formula; case; method; remark; isotropic hyperfine interaction constant of the ¹⁷O nucleus [MHz]; smallest-magnitude ¹⁷O A-tensor principal component [MHz]; oxygen-17 principal hyperfine parameter A of intermediate magnitude [MHz]; largest-magnitude principal component of the oxygen-17 hyperfine interaction [MHz]
InGaZnO4 (amorphous, quench rate = 270 K/ps); "O atom (neighbours Ga at 1.86 Å (which has 4 O), Zn at 2.06 Å (5 O), Zn at 2.13 Å (4 O), Zn at 2.15 Å (4 O); 2.4 Å from the defect) at interstitial H (charge 0; as H on metal; nearest metals Zn at 1.7 Å, Zn at 1.7 Å, Zn at 2.6 Å, Zn at 2.7 Å and Zn at 3.0 Å)"; r2SCAN meta-GGA; "a learned potential made the glass; this form is never the stable one in HSE06"; -36.0; -21.4; -21.5; -65.1
Ga2O3 (amorphous); "O atom (neighbours Ga at 1.79 Å (which has 4 O), Ga at 1.86 Å (3 O), Ga at 1.89 Å (4 O); 2.98 Å from the defect) at an O vacancy (charge +1; the missing O was bonded to 3 Ga; nearest metals Ga at 1.8 Å, Ga at 2.1 Å, Ga at 3.0 Å, Ga at 3.2 Å and Ga at 3.3 Å)"; r2SCAN meta-GGA; "not checked against measurements; a learned potential made the glass; this form is never the stable one in HSE06"; -43.2; -35.0; -35.5; -59.0